Simulation summary

crystal  space group  system  functional  computed band gap [eV]  measured
Cu3Sn  P63/mmc  -1.5% biaxial strain in the (11-20) plane  DFT-HSE06  0.00  unstrained Cu3Sn (phase not stated): band gap 0 eV (a metal, no gap)